Computed values

Calculations on Au incorporated on the Ag sublattice in tetragonal FePd9Ag2 in P4/mmm (sublattice concentration 1/4) with r2SCAN+rVV10 yield a N(E) within ~0.4 eV of E_F of 0.821 states/eV per atom, a spin polarization ratio near the Fermi energy of -26.44 %, a total magnetization of the cell of 11.44 μB and a highest spin magnetic moment among all atomic sites of 3.615 μB.

With DFT-r2SCAN, we obtain for tetragonal LaRu2GeP in I4mm a N(E) within ~0.4 eV of E_F of 0.394 states/eV per atom.

Calculations on a neutral vacant Hf site (next to 4 Hf and 12 Zn) in trigonal ScHf3Zn8 in P3m1 (36-atom supercell) with DFT-r2SCAN yield a N(E) within ~0.4 eV of E_F of 0.748 states/eV per atom.

With DFT-r2SCAN, we obtain for a neutral In-on-Pd antisite in rhombohedral Sc4Pd2CuIn in R-3m (32-atom supercell) a N(E) within ~0.4 eV of E_F of 0.650 states/eV per atom.

With OFR2, we obtain for monoclinic Sc6O4N in C2 a N(E) within ~0.4 eV of E_F of 0.396 states/eV per atom and an E_mix (ref. Sc6N5 and Sc6O5, both C2/m) of -42.17 meV/atom.

With DFT-PBEsol, we obtain for tetragonal CaMg2Pd9 in P4/mmm a N(E) within ~0.4 eV of E_F of 0.827 states/eV per atom.

Calculations on Al incorporated on the Zn sublattice in tetragonal MgAgZn2 in I4/mmm (sublattice concentration 1/16) with DFT-PBEsol yield a N(E) within ~0.4 eV of E_F of 0.276 states/eV per atom.

With mBEEF, we obtain for hexagonal DyZnAl in P-62m a N(E) within ~0.4 eV of E_F of 1.185 states/eV per atom, a spin polarization ratio near the Fermi energy of -64.29 % and a highest spin magnetic moment among all atomic sites of 4.437 μB.

With DFT-PBEsol, we obtain for Mn incorporated on the Ta sublattice in C14 TaCo2 in P63/mmc (sublattice concentration 1/12) a N(E) within ~0.4 eV of E_F of 1.336 states/eV per atom, a spin polarization ratio near the Fermi energy of -12.10 %, a total magnetization of the cell of 14.04 μB and a highest spin magnetic moment among all atomic sites of 3.002 μB.

Calculations on Br incorporated on the S sublattice (site 1 of 5) in trigonal ZrSn3S5Te3 in P3m1 (sublattice concentration 1/15) with rVV10 yield a N(E) within ~0.4 eV of E_F of 0.365 states/eV per atom.

Calculations on a neutral Cu-on-Ni antisite in rhombohedral LaNiCu2 in R3m (32-atom supercell) with vdW-DF-C09 yield a N(E) within ~0.4 eV of E_F of 0.603 states/eV per atom.

With DFT-r2SCAN, we obtain for Nb5Ga2Sb in I4/mcm a N(E) within ~0.4 eV of E_F of 0.325 states/eV per atom.